| compound | space group | system | theory | remark | result |
|---|---|---|---|---|---|
| TiV2Se6 | - | neutral Ti on the vanadium site in a sheet, 27-atom cell | WC | doubtful | total spin moment per cell 6.027 μB |
| Mg2SnZnO4 | #25 | Al-for-Zn substitution, 1 in 4 | HSE06+D3(BJ) | doubtful | total spin moment per cell 0.000 μB; largest atomic spin magnetic moment 0.000 μB |
| stannite Cu2ZnSnSe4 | - | Rh-for-Cu substitution, 1 in 8 | DFT-LDA | doubtful: the moment doesn't fit the electron count, so bands are partly filled on this k-mesh | total spin moment per cell 0.948 μB; largest atomic spin magnetic moment 0.504 μB |
| SO3 | #14 | Cu-for-S substitution, 1 in 8 | r²SCAN+rVV10 | - | total spin moment per cell 3 μB; largest atomic spin magnetic moment 1.134 μB |
| LaInO3 | #194 | Ba-for-La substitution, 1 in 6 | optB88-vdW | - | total spin moment per cell 0.947 μB; largest atomic spin magnetic moment 0.060 μB |
| orthorhombic BeSiN2 | Pna21 | neutral Be-on-Si antisite, 32-atom cell | DFT (PBEsol) | doubtful: the moment doesn't fit the electron count, so bands are partly filled on this k-mesh | total spin moment per cell 0.531 μB; largest atomic spin magnetic moment 0.122 μB |
| CdAl2SnO6 | R3 | neutral Cd-on-Al antisite (site 1 of 2), 40-atom cell | r2SCAN meta-GGA | - | total spin moment per cell 1 μB; largest atomic spin magnetic moment 0.126 μB |
| LaGe2TaO8 | #82 | Ba-for-La substitution, 1 in 4 | r2SCAN meta-GGA | doubtful | total spin moment per cell 1 μB; largest atomic spin magnetic moment 0.216 μB |
| 6H-SiC | P63mc | Te substituting for Si (site 1 of 3), 1 in 24 | DFT-LDA | doubtful | total spin moment per cell 0.002 μB |
| diamond-cubic Ge | Fd-3m | Mo substituting for Ge, 1 in 54 | r2SCAN meta-GGA | - | total spin moment per cell 2 μB; largest atomic spin magnetic moment 1.523 μB |
| Fr4OCl2 | #139 | P-for-O substitution, 1 in 5 | r2SCAN meta-GGA | doubtful: the moment doesn't fit the electron count, so bands are partly filled on this k-mesh | total spin moment per cell 1.245 μB; largest atomic spin magnetic moment 0.770 μB |
| MnSb4Se7 | #12 | I-for-Se substitution (next to 1 Mn and 3 Sb), 1 in 21 | HSE06 hybrid DFT | not the ground state | total spin moment per cell 14 μB; largest atomic spin magnetic moment 4.482 μB |
| CuAu-ordered CuAlSe2 | - | Zn-for-Cu substitution, 1 in 8 | r²SCAN+D3(BJ) | doubtful | total spin moment per cell 0.926 μB |
| Th2N2S | #164 | As-for-S substitution, 1 in 6 | DD-RSH-CAM | - | total spin moment per cell 1 μB |
| Mg5ZnO6 | #146 | Ag-for-Mg substitution (site 3 of 3), 1 in 20 | AM05 | - | total spin moment per cell 0.998 μB; largest atomic spin magnetic moment 0.348 μB |
| Cs2SrCdCl6 | #225 | neutral Sr vacancy defect, 40-atom cell | DFT (PBEsol) | - | total spin moment per cell 1.988 μB; largest atomic spin magnetic moment 0.166 μB |
| NaBa3SbO6 | R-3c | neutral Na vacancy, 44-atom cell | DFT (PBEsol) | - | total spin moment per cell 0.949 μB; largest atomic spin magnetic moment 0.066 μB |
| ScAl2N3 | #187 | neutral Al vacancy defect (site 3 of 3), 48-atom cell | r2SCAN meta-GGA | doubtful: the moment doesn't fit the electron count, so bands are partly filled on this k-mesh | total spin moment per cell 2.547 μB; largest atomic spin magnetic moment 0.486 μB |
| TiS2I2 | - | vanadium-for-Ti substitution in a sheet, 1 in 8 | DFT (PBEsol) | - | total spin moment per cell 1 μB; largest atomic spin magnetic moment 0.792 μB |
| Rb2Ti6O13 | #12 | neutral Ti vacancy defect (site 1 of 3), 42-atom cell | r2SCAN meta-GGA | - | total spin moment per cell 2 μB; largest atomic spin magnetic moment 0.680 μB |
| Rb2Mn3O4 | #2 | Al-for-Mn substitution (site 2 of 2), 1 in 12 | r²SCAN+rVV10 | not the ground state | total spin moment per cell 54 μB; largest atomic spin magnetic moment 4.152 μB |
| LiNbO3-type ZnGeO3 | #161 | P-for-O substitution, 1 in 24 | r²SCAN+D3(BJ)-ATM | - | total spin moment per cell 1 μB; largest atomic spin magnetic moment 0.377 μB |
| In6Se5S | P3m1 | Zn substituting for In (site 2 of 6), 1 in 18 | r²SCAN+D3(BJ)-ATM | doubtful | total spin moment per cell 0.125 μB; largest atomic spin magnetic moment 0.013 μB |
| ScGeTaO6 | #102 | Ti-for-Sc substitution, 1 in 4 | DFT (PBEsol) | - | total spin moment per cell 0.996 μB; largest atomic spin magnetic moment 0.423 μB |
| MgHg2ZnS4 | #156 | Li-for-Hg substitution (site 2 of 2), 1 in 8 | HSE06 hybrid DFT | doubtful | total spin moment per cell 0.000 μB; largest atomic spin magnetic moment 0.000 μB |
| TiHf2NbO8 | #65 | neutral Li in an interstitial position, 24-atom cell | AM05 | - | total spin moment per cell 2.98 μB; largest atomic spin magnetic moment 0.756 μB |
| TlSe-type In0.5Ga0.5Te | - | Mn-for-In substitution, 1 in 8 | DFT (PBEsol) | doubtful: the moment doesn't fit the electron count, so bands are partly filled on this k-mesh | total spin moment per cell 4.625 μB; largest atomic spin magnetic moment 4.542 μB |
| ordered TlBr0.6I0.4 | #12 | neutral Br vacancy defect (6-fold site), 30-atom cell | DFT (PBEsol) | doubtful: the moment doesn't fit the electron count, so bands are partly filled on this k-mesh | total spin moment per cell 0.748 μB; largest atomic spin magnetic moment 0.029 μB |
| MgSiO3 post-perovskite | #63 | As-for-Mg substitution, 1 in 6 | DFT (PBEsol) | - | total spin moment per cell 1 μB; largest atomic spin magnetic moment 0.273 μB |
| 1T-PtS2 | - | vanadium-for-Pt substitution, 16.7% V | GAM | doubtful | total spin moment per cell 1.062 μB |
| Cs2Ni3S4 | P63/mmc | As substituting for S (site 1 of 2), 1 in 16 | MS0 | - | total spin moment per cell 1 μB; largest atomic spin magnetic moment 0.243 μB |
| LiCdBO3 | P-6 | neutral Li-on-Cd antisite, 36-atom cell | rev-vdW-DF2 | doubtful | total spin moment per cell 0.334 μB; largest atomic spin magnetic moment 0.057 μB |